Computed values

crystal & case & functional & remark & result \\
\hline
free-standing (111) slab of polar orthorhombic (Pca21) ZrO$_{2}$ with 6 cation layers & polar axis c, with 1 × (OH⁻ added on the positive face and H⁺ added on the negative face), doped with 1 Al for Zr and 1 interstitial H per 46 Å² cell, dopants in the outermost cation layer at the polarization's positive face & one-shot HSE06 on r²SCAN+rVV10 orbitals and geometries & not checked against measurements & solution energy (taking up corundum and H2O and giving off monoclinic ZrO2) -0.234 eV per Al \\
slab model of the tetragonal HfO$_{2}$ (101) surface (P42/nmc, free-standing, 6 cation layers) & indexed on a 3.6 × 3.6 × 5.2 Å cell, with 2 H2O taken up on each face, doped with 1 Al for Hf and 1 interstitial H per 45 Å² cell, dopants in the second cation layer at the face with the lower vacuum level before doping & r²SCAN+rVV10 & not checked against measurements; the doped film is only metastable & solution energy (taking up corundum and H2O and giving off monoclinic HfO2) 0.447 eV per Al \\